DFT results

At the r²SCAN+rVV10 level, P63mc CdS(0001)A on R-3m Ca2PI(0001) shows a W_sep of 0.751 J/m2, a shortest interatomic distance across the interface of 2.82 Å and a potential step due to the interface dipole of -0.624 eV.
According to r²SCAN+rVV10, Fm3̄m Pb(110) grown on Pnma Ca₂Ge(100), coincidence cell 2 (remark: this method failed a lab check: work of separation) has a W_sep of 1.27 J/m2.
At the r²SCAN+rVV10 level, P6₃/mmc Ti₂AlN(0001) grown on P6₃/m Si₃N₄(101̄0) (remark: this method failed a lab check: work of separation) shows a W_sep of 4.06 J/m2.
According to r²SCAN+rVV10, P6̄2m Yb₃Si₅(101̄0) grown on P6₃/mmc C(0001) has a W_sep of 0.542 J/m2, a shortest interatomic distance across the interface of 2.80 Å and a junction contact potential of -0.873 eV.
According to r²SCAN+rVV10, Pnma LaBO₃(011) grown on P4₂/mnm SnO₂(101) has a W_sep of 1.16 J/m2, a shortest interatomic distance across the interface of 2.06 Å and a potential step due to the interface dipole of -2.67 eV.
At the r²SCAN+rVV10 level, P4̄m2 AlInAs₂(100) [zincblende (110)] grown on Fm3̄m Rb₂O(111) shows a W_sep of 0.339 J/m2, a shortest interatomic distance across the interface of 3.51 Å and a potential step due to the interface dipole of 2.60 eV.
At the r²SCAN+rVV10 level, R3̄m RbLaSe₂(112̄0) grown on P4₂/mnm SnO₂(100) shows a W_sep of 1.14 J/m2, a shortest interatomic distance across the interface of 2.45 Å and a potential step due to the interface dipole of -2.09 eV.
At the r²SCAN+rVV10 level, I4/mmm In(110) grown on P6₃/m Ti₃Se₄(112̄0) shows a W_sep of 0.723 J/m2, a shortest interatomic distance across the interface of 2.84 Å and a junction contact potential of -0.333 eV.
According to r²SCAN+rVV10, P-4m2 AlInAs2(100) [zincblende (110)] on Fd-3m Lu2Ti2O7(110) has a W_sep of 0.643 J/m2, a shortest interatomic distance across the interface of 1.74 Å and a potential step due to the interface dipole of 0.268 eV.
According to r²SCAN+rVV10, F4̄3m BP(110) grown on R3m RbIO₃(112̄0) has a W_sep of 0.864 J/m2, a shortest interatomic distance across the interface of 1.52 Å and a potential step due to the interface dipole of -0.603 eV.
At the r²SCAN+rVV10 level, F4̄3m InP(110) grown on Pca2₁ ZrO₂(110) shows a W_sep of 0.831 J/m2, a shortest interatomic distance across the interface of 2.19 Å and a potential step due to the interface dipole of 1.22 eV.
According to r²SCAN+rVV10, Pnma SrRuO₃(010) grown on C2/c Ba₂ZnO₃(001) (remark: this method failed a lab check: work of separation) has a W_sep of 2.64 J/m2.